Computed values

Compound; Symmetry; Method; Remark; Theoretical band gap Eg [eV]
orthorhombic HgGaSbTe; Pmn2₁, No. 31; QSGW; -; 0.52
Bi12NiTa3O28; P1; HSEsol; -; 1.01
cubic GeSi₇; P-43m, No. 215; HSE06 hybrid DFT; -; 0.96
melilite-type Nd₂Be₂GeO₇; -; HSE06 hybrid DFT; 4f levels left out; 6.18
orthorhombic BiCuSe₂; Pnma, No. 62; HSE06 hybrid DFT; -; 1.00
cubic AcGaO₃; Pm-3m, No. 221; GW (G₀W₀@r2SCAN); -; 5.43
orthorhombic LuSeBr; Pmmn, No. 59; HSE06 hybrid DFT; -; 3.10
monoclinic Hf₂Zr₃N₄; C2/m, No. 12; r2SCAN meta-GGA; -; 0.00